First-principles data

## Ta2N in P-31m, Ar migration by the interstitial mechanism, at the highest saddle for diffusion within the (001) plane, Ar next to 6 Ta and 4 N
DFT-r2SCAN results
vibrational energy ħω of Ar in the fixed host (lower of two modes across the path): 33 meV
vibrational energy ħω of Ar in the fixed host (higher of two modes across the path): 44 meV